First-principles data

compound	symmetry	method	softest optical mode frequency at q = 0 (negative if unstable) [1/cm]
hexagonal Hf3Sc3CoSb2	P-62m	PET-OMat-S (machine-learned potential)	84.10